Calculated properties

At the GGA-PBEsol level, SnHgCuAgTe4 (space group #82) (under 6 GPa pressure) shows a V/N of 28.2 Å^3/atom.
According to r²SCAN, Cr2Nb (space group #227) (lattice parameters set to VCr2 values) has a net magnetization of 0.00 μ_B/atom.
At the r2SCAN+SOC level, Pt2CuAl (space group P4/mmm) shows a V/N of 13.7 Å^3/atom.
According to GGA-PBEsol, K4OBrI (space group I4mm) (remark: doubtful) has a ⟨ε_∞⟩ of 2.910 and a directionally averaged long-wavelength refractive index of 1.706.
At the PET-OMAD-S (machine-learned potential) level, Al2AsSb (space group P-4m2) (-1.2% biaxial strain in the (001) plane) shows a V/N of 25.6 Å^3/atom.
According to r²SCAN, AuLa3S6 (space group #2) (biaxially strained by -3.6% in the (001) plane, cell otherwise fixed) has a strain energy of 36.36 meV/atom and a direction-averaged in-plane stress σ_ip (positive for tension) of -6.753 GPa.
At the WC level, AgCsTe (space group #194) shows a lowest optical phonon frequency at Γ (imaginary shown as negative) of 34.71 cm^-1.
At the PET-OMAD-S+D3(BJ) (machine-learned potential) level, ordered Zn0.4Cd0.6S0.2Se0.8 (space group #44) (under biaxial strain of -0.75% in the (001) plane) shows a strain energy of 0.441 meV/atom and a direction-averaged in-plane stress σ_ip (positive for tension) of -0.396 GPa.